Computed values

Crystal & Symmetry & System & Method & Remark & Enthalpy of formation [eV per atom] & observed \\
\hline
GaAl2B3N6 & Cm & - & r²SCAN & doubtful: it includes the strain energy of another functional's geometry & -1.0 & - \\
HgZnTe2 & R3m & - & SevenNet-l3i5+D3(BJ) (machine-learned potential) & - & -0.2 & - \\
trigonal NbWCN & P3m1 & - & GGA-PBEsol & - & -0.5 & - \\
orthorhombic ordered Zr₀.₅Ti₀.₅Si & Cmmm & - & DFT-LDA & - & -0.6 & - \\
Sb4SeTe5 & Cm & - & r2SCAN+D3(BJ) & - & -0.1 & - \\
monoclinic Sc₂BN₃ & C2/m & - & GGA-PBE & - & -1.1 & - \\
orthorhombic ordered Sr₀.₅Ba₀.₅ZrO₃ & Pmm2 & - & SCAN & doubtful: it includes the strain energy of another functional's geometry & -3.6 & - \\
orthorhombic ZrV₃Si₈ & C222 & - & GGA-PBEsol & - & -0.5 & - \\
trigonal MgCdZnO₃ & P3̄m1 & ordered, space group P3̄m1, 33% unlike pairs & GGA-PBEsol & - & -1.7 & - \\
trigonal ordered ZnS₀.₅Se₀.₂₅Te₀.₂₅ & P3m1 & - & GGA-PBE & - & -0.7 & - \\
rhombohedral TiMo & R3̄m & - & GGA-PBE & - & 0.2 & - \\
zinc blende GaN & - & - & GGA-PBE & - & -0.4 & GaN (P63mc): formation enthalpy = -37.7 kcal/mol (N2 equilibrium pressure) \\